Computed values

crystal & symmetry & case & functional & remark & result \\
\hline
molybdenum silicide MoSi$_{2}$ & I4/mmm & chromium dopant on a silicon site & r2SCAN meta-GGA & - & Bader charge of Cr 0.70 e; magnetic moment of Cr 2.85 μB; relaxation volume 3.6 Å³; shortest Cr-Si distance 2.57 Å; shortest Cr-Mo distance 2.61 Å \\
Rh & Fm-3m & cleavage through a sheet of Cr on Rh sites in the (111) plane, 4.0 Cr per nm² or 1 per 4 primitive cells of the plane, neutral cell, cut between atomic planes 2.19 Å apart, with Cr on the relaxed surface after cleaving & r2SCAN meta-GGA & r2SCAN probably overstates the clean faces' magnetism & Bader charge of Cr 0.90 e; shortest Cr-Rh distance 2.687 Å; height of Cr above the outermost host atom 0.04 Å; magnetic moment of Cr 3.07 μB \\
nickel silicide Ni$_{3}$Si & Pm$\bar{3}$m & one added atom of chromium, having taken the site of one Ni, which it pushed off & r2SCAN meta-GGA & - & Bader charge of Cr 0.87 e; magnetic moment of Cr 2.80 μB; relaxation volume 22.6 Å³; shortest Cr-Ni distance 2.50 Å; shortest Cr-Si distance 2.58 Å \\